Computed values

PET-OMat-S (machine-learned potential) run on HfTa4Nb2C7 (C2/m), neutral C vacancy (next to 2 Hf, 1 Nb and 3 Ta), 28-atom cell, from the pure elements finished: defect formation enthalpy ΔHf = 0.52 eV
DFT (r2SCAN) run on TiNbZnSn (Pmmm, #47), neutral Sn on the Zn site, 32-atom cell, from the pure elements finished: defect formation enthalpy ΔHf = 0.83 eV
DFT (PBEsol) run on Hf₂CoNi₃Si₄ (P-4m2, #115), neutral Hf vacancy, 40-atom cell, from the pure elements finished: defect formation enthalpy ΔHf = 4.12 eV
DFT (PBEsol) run on Yb4Bi3 (I-43d), neutral C interstitial, 28-atom cell, Yb-rich finished: defect formation enthalpy ΔHf = 2.86 eV